First-principles data

With r²SCAN, we obtain for a W substitutional on Al in wurtzite aluminum nitride (total magnetic moment 4 μB for q = -1 and 5 μB for q = -2) (remark: this method missed its lab check) a (-1/-2) thermodynamic transition level above the valence band edge of 4.64 eV and a (-1/-2) thermodynamic transition level below the conduction band edge of 0.27 eV.